| compound | space group | case | functional | remark | result |
|---|---|---|---|---|---|
| ZrNbC2 | R-3m | +1.5% uniaxial strain along [0001], other dimensions held | PET-MAD-S 1.6 (machine-learned potential) | - | total energy per atom referenced to zero strain 3.632 meV atom⁻¹; applied uniaxial stress (σ > 0 for tension) 6.462 GPa |
| ordered Ta0.2Nb0.8N | P-6m2 | -2.4% biaxial strain in the (11-20) plane | MACE-MPA-0 (machine-learned potential) | - | total energy per atom referenced to zero strain 31.59 meV atom⁻¹; ⟨σ∥⟩ (tension positive) -19.79 GPa |
| cobalt pentlandite (Co9S8) | - | +2% biaxial strain in the (001) plane | PET-OMAD-S (machine-learned potential) | - | total energy per atom referenced to zero strain 8.562 meV atom⁻¹; ⟨σ∥⟩ (tension positive) 5.032 GPa |
| ordered PtS0.5Se1.5 | - | freestanding sheet, +2% biaxial strain in its plane | GFN1-xTB (tight binding) | - | total energy per atom referenced to zero strain 6.858 meV atom⁻¹; mean in-plane stress (σxx + σyy)/2 (negative in compression) 1.365 N/m |
| CrVLi2O4 | C2/m | +3% uniaxial strain along [001] | PET-OMat-S (machine-learned potential) | - | total energy per atom referenced to zero strain 5.300 meV atom⁻¹; applied uniaxial stress (σ > 0 for tension) 5.942 GPa |
| Sc4AlN5 | Immm | +0.8% biaxial strain in the (010) plane | PET-MAD-S 1.6 (machine-learned potential) | - | total energy per atom referenced to zero strain 2.019 meV atom⁻¹; ⟨σ∥⟩ (tension positive) 3.656 GPa |
| MgCaAsI | Pmm2 | +1% biaxial strain in the (001) plane | PBE+D3(BJ) | - | total energy per atom referenced to zero strain 0.685 meV atom⁻¹; ⟨σ∥⟩ (tension positive) 0.259 GPa |
| Al6ZnPd | Pmmm | -2% uniaxial strain along [100] | PET-MAD-S 1.6 (machine-learned potential) | - | total energy per atom referenced to zero strain 1.842 meV atom⁻¹; applied uniaxial stress (σ > 0 for tension) -2.033 GPa |
| WHfO5 | Pm | -1.5% biaxial strain in the (100) plane | CHGNet 0.3.0 (machine-learned potential) | - | total energy per atom referenced to zero strain 4.551 meV atom⁻¹; ⟨σ∥⟩ (tension positive) -3.387 GPa |
| GaIn5N6 | P3m1 | -1% uniaxial strain along [0001] | DFT (PBE) | - | total energy per atom referenced to zero strain 0.975 meV atom⁻¹; applied uniaxial stress (σ > 0 for tension) -1.893 GPa |
| Al5GaSb3As3 | Pm | +0.5% uniaxial strain along [001] | PET-MAD-S 1.6+D3(BJ) (machine-learned potential) | - | total energy per atom referenced to zero strain 0.207 meV atom⁻¹; applied uniaxial stress (σ > 0 for tension) 0.524 GPa |
| AlAg | Pmmn | +2.4% biaxial strain in the (010) plane | r2SCAN meta-GGA | doubtful: it includes the strain energy of another functional's geometry | total energy per atom referenced to zero strain 9.766 meV atom⁻¹ |